[PET-MAD-S 1.6 (machine-learned potential)] Sr4HfPbO8 (space group P2/m), +4.5% shear strain between [001] and [010]: strain energy per atom = 6.091 meV per atom, shear stress σs = 2.840 GPa